| formula | symmetry | case | method | result |
|---|---|---|---|---|
| TaNb2C3 | #71 | -1.5% [001] uniaxial strain | PET-OMat-S (machine-learned potential) | ΔE vs. the undeformed cell 3.036 meV/atom; σ_uniaxial (tensile > 0) -5.754 GPa |
| Ti7Cu3Al4 | #99 | - | MACE-MPA-0 (machine-learned potential) | B0 124 GPa |